{"compound": "NpAsTe", "space_group": "P4/nmm", "method": "WC", "magnetic moment per atom [μB/atom]": 1.19}
{"compound": "TaCo4Ge5", "space_group": "P4/mmm", "method": "r2SCAN+SOC", "magnetic moment per atom [μB/atom]": 0.35}
{"compound": "Mn2Ni3", "space_group": "I4/mmm", "method": "PBEsol", "remark": "not the ground state; doubtful: it relaxed to a cell whose proportions differ from the given one's by over 8%", "magnetic moment per atom [μB/atom]": 1.55}
{"compound": "TaMnIr6", "space_group": "P4/mmm", "system": "spins parallel", "method": "LDA", "magnetic moment per atom [μB/atom]": 0.33}